First-principles data

tetragonal Na2BaPa2O7 in I4/mmm, #139 / r2SCAN shifted to the HSE06 gap / long-wavelength index of refraction: 1.87 / ε_∞: 3.51 / real part of the complex refractive index at 589 nm: 1.91 / long-wavelength Δn: 0.040 / Δn at 589 nm: 0.040 / Abbe coefficient: 37
Mg6NbGa12 in R-3 / r2SCAN meta-GGA / occupation n_4d per Nb atom: 4.5 / mean energy of the filled niobium 4d states measured from the Fermi level: -2.19 eV / occupation n_4s per Ga atom: 1.3 / mean energy of the filled gallium 4s states measured from the Fermi level: -5.92 eV / occupation n_4p per Ga atom: 2.3 / mean energy of the filled gallium 4p states measured from the Fermi level: -3.68 eV
orthorhombic Ba2CaWN4 in Fddd, #70 / r2SCAN shifted to the HSE06 gap / direct optical absorption onset E_onset at 1 μm⁻¹: 3.08 eV / calculated excess of the optical onset over the energy gap: 0.21 eV / direct optical absorption onset E_onset at 10 μm⁻¹: 3.38 eV / optical absorption coefficient for vertical transitions at a wavelength of 589 nm: 0.00 per μm / ideal solar cell efficiency for a 0.5 μm thick absorber with direct absorption only: 4.0 %
orthorhombic C2H8N2S2Zn2 in Pbca, #61 / r2SCAN+rVV10 / electron density-of-states effective mass: 0.46 mₑ / electron effective density of states (Nc) at 300 K: 8e+18 cm^-3 / energy of the next conduction band above the lowest one: 0.06 eV / hole effective mass m_p*: 2.2 mₑ / valence-band density-of-states effective mass: 2.9 mₑ / N_V (300 K): 1.3e+20 cm^-3
MgGeO3 in Pbca / r2SCAN meta-GGA / electron density-of-states effective mass: 0.40 mₑ / electron effective density of states (Nc) at 300 K: 6.3e+18 cm^-3 / energy of the next conduction band above the lowest one: 0.36 eV / hole effective mass m_p*: 12 mₑ / valence-band density-of-states effective mass: 8.7 mₑ / N_V (300 K): 6.5e+20 cm^-3
Ag2CuF6 in P21/c / r2SCAN+U / occupation n_4d per Ag atom: 9.3 / band center ε_4d − E_VBM of occupied Ag states: -2.29 eV / occupation n_3d per Cu atom: 9.1 / band center ε_3d − E_VBM of occupied Cu states: -3.00 eV / occupation n_2p per F atom: 5.7 / band center ε_2p − E_VBM of occupied F states: -3.27 eV
orthorhombic V12FeCo3 in Pmmm, #47 / r2SCAN meta-GGA / occupation n_3d per V atom: 4.0 / mean energy of the filled vanadium 3d states measured from the Fermi level: -1.87 eV / occupation n_3d per Fe atom: 6.8 / mean energy of the filled iron 3d states measured from the Fermi level: -2.24 eV / occupation n_3d per Co atom: 7.8 / mean energy of the filled cobalt 3d states measured from the Fermi level: -2.29 eV
triclinic La2CrO2Se2 in P-1, #2 / r2SCAN meta-GGA / Cr–O nearest-neighbor distance: 2.00 Å / La–O nearest-neighbor distance: 2.34 Å / Cr–Se nearest-neighbor distance: 2.67 Å
orthorhombic Sr2In3Sn3 in Pmmm, #47 / r2SCAN meta-GGA / reflectivity (450 nm): 77 % / reflectivity (550 nm): 76 % / reflectivity (633 nm): 78 % / reflectivity (650 nm): 78 %
monoclinic Li3Cm(BO3)2 in P2_1/c, #14 / r2SCAN meta-GGA / Cm 6d electron count per atom (filled states): 1.1 / occupied Cm 6d band center relative to the VBM: -3.62 eV / Cm 5f electron count per atom (filled states): 7.1 / occupied Cm 5f band center relative to the VBM: -0.78 eV / occupation n_2p per B atom: 1.0 / band center ε_2p − E_VBM of occupied B states: -4.81 eV
Rb3BaZn2F9 in P-3m1 / r2SCAN meta-GGA / energy above the ground-state hull: 60 meV/atom / energy of cohesion: 4.06 eV per atom / ρ_calc: 4.50 g/cm3
rhombohedral SrMgPdZn in R3m, #160 / r2SCAN meta-GGA / Mg–Pd nearest-neighbor distance: 2.65 Å / Mg–Zn nearest-neighbor distance: 2.71 Å / Sr–Pd nearest-neighbor distance: 3.06 Å
monoclinic Co3FeO8 in Cc, #9 / r2SCAN+U / EFG V_zz (Fe): -1.77 ×10²¹ V/m² / iron electric field gradient (EFG) asymmetry parameter: 0.29
orthorhombic CsTbSiS4 in P2_12_12_1, #19 / r2SCAN+rVV10 shifted to the HSE06 gap / long-wavelength index of refraction: 2.14 / ε_∞: 4.59 / real part of the complex refractive index at 589 nm: 2.22 / long-wavelength Δn: 0.060 / Δn at 589 nm: 0.074 / Abbe coefficient: 21
orthorhombic CrRh4Ir in Cmmm, #65 / r2SCAN meta-GGA / local magnetic moment on Cr: 2.45 μB / local magnetic moment on Ir: -0.26 μB
tetragonal V2RhAu in P4/mmm, #123 / r2SCAN meta-GGA / ⟨ε_2^inter⟩ (800–2500 nm): 44